Al substituting for Mo at the (114)[1-10] symmetric tilt grain boundary in C11b MoSi2, one solute atom per 0.81 nm²; DFT-PBEsol (remark: not checked against measurements); segregation energy at the most stable site, relative to a substitutional site in bulk MoSi2 (negative = favorable segregation): -1.64 eV